DFT results

CF adsorbed on bare Rh(111), coverage 1.01 per nm², intact
functional: RPBE
minimum C-Rh distance between adsorbate C and surface Rh: 1.98 Å

CH2OH* on Al/Rh-terminated RhAl(110)
functional: rev-vdW-DF2
nearest surface Rh distance from adsorbate C: 2.13 Å
nearest surface Al distance from adsorbate O: 1.96 Å
r(C–H) within the adsorbate: 1.10 Å
r(C–O) within the adsorbate: 1.51 Å
r(O–H) within the adsorbate: 0.98 Å